According to r²SCAN on r²SCAN+rVV10 geometries, a surface Hf atom (bonded to 6 O, and to N of the adsorbate; 1.5 Å below the adsorbate-free surface's top heavy atom) beside the adsorbed product of the step O-H* + Ta(NMe2)5 → O-Ta(NMe2)4* + HNMe2 on amorphous HfO2 surface with OH at an areal density of 6.7 nm⁻² (adsorption density 0.84 nm⁻²) (remark: one small patch, and a learned potential made the glass; the product may have lower forms) has a Hf Bader charge (ground state) of 2.63 e and a Bader charge on Hf in the core-hole state, including the charge of the hole of 2.75 e.